Simulation summary

Task: estimate the HSE06@PBE result for cubic SrSnO3 (constrained to the BaSnO3 lattice).
Answer: calculated energy band gap 2.87 eV
As measured, unstrained SrSnO3 (Pnma) has a band gap of 3.93 eV.

Q: What does HSE06@PBE give for 6H-SiC (P63mc) (+2% biaxial strain in the (0001) plane, other dimensions held)?
A: The calculated energy band gap is 2.85 eV.
Measurements on unstrained SiC (6H, P63mc) find a band gap of 3.0 eV (indirect).

Q: What does LAK give for Sn2GeTe3 (P-3m1) (under uniaxial strain of +2.4% in the [1-100] direction)?
A: The calculated energy band gap is 0.00 eV.

Task: estimate the GW (G0W0 from LDA) result for HfNiGe (F-43m).
Answer: calculated energy band gap 0.95 eV